crystal, space group, case, functional, remark, result
"HI on the Al-terminated CuAl2(001) slab (θ phase, initial O adatom density 13.7 per nm²)", -, in-plane cell area 1.46 nm², RPBE//rev-vdW-DF2, the same calculation in rev-vdW-DF2 missed its lab check on clean surfaces; the surface itself rearranges; the layer rearranges into a lower form than its reference; an adsorbed state may be short-lived; the layer has a lower arrangement that the search missed; may include a further rebuilding of the surface; it binds differently on the clean surface, weakening of adsorption relative to the clean surface (positive if weaker) 0.81 eV
wurtzite ZnO, "P63mc, #186", "v_{Zn}–H_{i}, charge-state-specific ground-state geometry", HSEsol, not checked against measurements, "lowest principal value of the force dipole tensor at defect charge q = +1, Fermi level at the top of the valence band (positive when it dilates the crystal) 1.9 eV; second-largest principal value of the elastic dipole tensor Pij at q = +1 with the Fermi level at the valence band edge (positive sign for expansion) 5.1 eV; largest principal value of the elastic dipole tensor in charge state +1 with the Fermi level at the VBM (positive for lattice expansion) 5.6 eV"
"loss of one Cl atom from adsorbed AlCl3 to the Al/Rh-terminated RhAl(110) surface, leaving AlCl2* and Cl*", -, -, optB88-vdW//rev-vdW-DF2, this method puts whole depositions too far uphill, "surface reaction energy ΔE, each adsorbate in its own cell -0.12 eV"
surface reaction CH3CHCH_ads → CH3CCH_ads + H_ads on single-crystal Ru(10-15), -, -, optB88-vdW//rev-vdW-DF2, the same calculation in rev-vdW-DF2 missed its lab check, forward activation barrier from the adsorbed reactant 0.17 eV
gaseous MoCp(allyl)(CO), -, name: (allyl)(carbonyl)(cyclopentadienyl)molybdenum, ωB97X-D3(BJ), a ground state's spin is unsure, E_ZPE 4.501 eV
gaseous zirconium tetraiodide (ZrI4), -, "I atom (bonded to Zr; one of 4 alike), free gas-phase molecule", PBEsol ΔSCF on r2SCAN+rVV10 geometries, "its lab check passed, but lacked some of these elements", I 3d5/2 core-electron binding energy (CEBE) relative to vacuum after calibration to a single measured line 626.24 eV; chemical shift ΔEb of the iodine 3d5/2 binding energy relative to iodine bonded to hydrogen in HI vapour -1.32 eV
"2-atom Au cluster on clean Si(100), p(2×2) asymmetric-dimer reconstruction", -, "best structure from the search, no reaction with the substrate", HSE06+D3(BJ)//r2SCAN+rVV10, the same calculation in r2SCAN+rVV10 missed its lab check; may include a change of the surface itself; a much lower form may have been missed; the program warned about an electronic state, binding energy per atom relative to isolated adatoms (positive = bound) 0.06 eV; energy required to detach a single atom from the cluster onto the bare surface as an isolated adatom 0.13 eV; mean adsorption energy per atom relative to free atoms (positive = exothermic) 3.45 eV
isolated system of one neutral sulfur atom and one neutral chromium atom, -, "lowest-energy state found, with respect to the isolated atoms", scalar-relativistic MP2, not checked against measurements, potential energy of interaction with the atoms 1.8 Å apart -1.787 eV; potential energy of interaction with the atoms 2 Å apart -2.651 eV